Simulation summary

ZrTiCuIn (space group P4mm)
functional: r2SCAN
mean Bader charge on zirconium atoms: 1.01 e
mean Bader charge on titanium atoms: 1.08 e
mean Bader charge on copper atoms: -1.20 e
mean Bader charge on indium atoms: -0.89 e

Sb$_{2}$TeS$_{2}$ (space group No. 166)
functional: r2SCAN+rVV10 shifted to the HSE06 gap
theoretical onset–gap separation (E$_{onset}$ − E$_{gap}$): 0.10 eV
direct absorption edge (α = 10 μm⁻¹): 1.58 eV
coefficient of direct absorption for 589 nm light: 61 per μm
theoretical maximum power conversion efficiency of a 0.5 μm thick solar cell from direct absorption: 29.5 %

Sc2Rh5GaB2 (space group P4/mbm)
functional: r2SCAN
elastic stiffness constant C$_{11}$: 347 GPa
elastic stiffness constant C$_{12}$: 139 GPa
elastic stiffness constant C$_{13}$: 153 GPa
elastic stiffness constant C$_{33}$: 323 GPa
elastic stiffness constant C$_{44}$: 100 GPa
elastic stiffness constant C$_{66}$: 123 GPa

Mg2Pt4Zn3 (space group C2/m)
functional: r2SCAN
Re(ε) at 633 nm: -6.9
dielectric loss factor ε″ at 633 nm wavelength: 17

C11H16BNO4 (space group P21)
functional: HSE06
theoretical min. direct gap: 5.36 eV
theoretical band-gap energy (incl. SOC): 5.16 eV

ordered Mg$_{0.5}$Zn$_{0.5}$SiO$_{3}$ (space group No. 15)
functional: r2SCAN shifted to the HSE06 gap
refractive index at 589 nm for light polarized at 12° to a: 1.65
n (E ∥ b, λ = 589 nm): 1.66
principal index of refraction at λ = 589 nm with vibration direction 33° from c: 1.69

Y$_{2}$Pt$_{4}$In$_{3}$Si (yttrium platinum indium silicide) (space group No. 115)
functional: r2SCAN
absorption cross section per unit volume of a small sphere in water from 400 to 700 nm: 20 μm²/μm³
absorption cross section per unit volume of a small sphere in water from 700 to 1350 nm: 5.6 μm²/μm³

ordered Sn$_{0.8}$Ge$_{0.2}$Te (space group No. 79)
functional: HSE06
theoretical min. direct gap: 0.63 eV
theoretical band-gap energy (incl. SOC): 0.36 eV
theoretical direct band gap with SOC: 0.37 eV

LiSr$_{2}$(CN$_{2}$)I$_{3}$ (space group No. 227)
functional: r2SCAN
G: 16.4 GPa
Young's modulus E: 42.8 GPa
transverse contraction ratio: 0.31
volumetric mass density: 4.45 g/cm3
K: 36.8 GPa
A$_{U}$: 0.17

CrPd$_{2}$Au$_{6}$ intermetallic (space group No. 12)
functional: r2SCAN
largest sphere-integrated spin magnetic moment: 3.69 μ_B

Y$_{2}$Pd$_{3}$Zn$_{5}$ intermetallic (space group No. 15)
functional: r2SCAN
volume per atom: 17.7 A^3/atom

MnOF (space group No. 12)
functional: r2SCAN+U
electron effective mass along [010]: 0.70 m₀
conduction-band effective mass normal to the (001) plane: 2.4 m₀
electron effective mass along a: 22 m₀